| crystal | symmetry | measured | method | bulk modulus K [GPa] |
|---|---|---|---|---|
| Li2NbH6 | P-62m | - | r2SCAN | 58 |
| tetragonal K2NaVOF5 | I4mm | - | r²SCAN+U | 51 |
| trigonal Hf2CoCuGe2 | P3m1 | - | r2SCAN | 155 |
| cubic Fe3SnC | Pm-3m | - | PBEsol | 245 |
| NbRh | P4/mmm | - | r2SCAN | 237 |
| tetragonal Al2CS | I-42d | - | r2SCAN | 121 |
| rhombohedral CeAg8Te6 | R-3 | - | r²SCAN+rVV10 | 36 |
| monoclinic C6H5N3 | P2_1/m | - | r2SCAN | 6 |
| orthorhombic CrMoO4 | Cmmm | - | r2SCAN | 247 |
| trigonal Hf2TiN3 | P-3m1 | - | r2SCAN | 275 |
| Ta4AlC3 MAX phase | - | bulk modulus 261 GPa (high-pressure X-ray diffraction) | PBEsol | 249 |
| Nd2Hf3O8Cl2 | Pbcn | - | r²SCAN+rVV10 | 76 |
| LaNiGa | Pnma | - | r2SCAN | 76 |
| KIF4 | I4/mcm | - | r2SCAN | 23 |
| orthorhombic Ti4ZnN2 | Cmcm | - | r2SCAN | 193 |
| ZnZrF6 | Fm-3m | - | r2SCAN | 90 |
| monoclinic YAl7N8 | Cm | - | r2SCAN | 188 |
| hexagonal MnPdGe | P-62m | - | r2SCAN | 119 |
| trigonal Ba2H3I | P-3m1 | - | r²SCAN+rVV10 | 31 |
| orthorhombic Mn5Ga3 | Cmmm | - | r2SCAN | 78 |
| tetragonal Y4SbTe3 | I4/mmm | - | r²SCAN+rVV10 | 67 |
| TiS | P63/mmc | - | LDA | 166 |
| tetragonal MnNi6Zn | P4/mmm | - | r2SCAN | 192 |
| cubic BaZn | Pm-3m | - | r2SCAN | 23 |